First-principles data

formula  space group  system  method  remark  substitution energy E_sub [eV]
Pb₃S₂Te  P1̄  substitutional I on the Te site (ITe), 1-in-4 replacement  r2SCAN meta-GGA  doubtful  0.2
Cr₃Ni₅  Cmmm  substitutional Au on the Ni site (AuNi) (site 1 of 3), 1-in-20 replacement  PET-OMat-S (machine-learned potential)  -  0.6
Ga5P3Se3  Pm  Cl substituting for Se (3-fold site), 1 in 9  r2SCAN+D3(BJ)  -  1.1
Nb₁₂MoAl₃  Pmmm  substitutional Ga on the Al site (GaAl) (site 1 of 2), 1-in-6 replacement  HSE06 hybrid DFT  -  -0.1
WC-type tantalum mononitride  -  substitutional Ir on the Ta site (IrTa), 1-in-18 replacement  DFT (PBEsol)  -  4.7
Sc₉ZrAl₂  P4/mmm  substitutional Sn on the Al site (SnAl), 1-in-4 replacement  DFT (PBEsol)  -  -0.9
molybdenum monoboride  C2/c  substitutional Co on the Mo site (CoMo), 1-in-14 replacement  HSE06 hybrid DFT  -  1.8
UIn₃  Pm3̄m  substitutional Al on the In site (AlIn), 1-in-24 replacement  PET-OMat-S (machine-learned potential)  -  0.1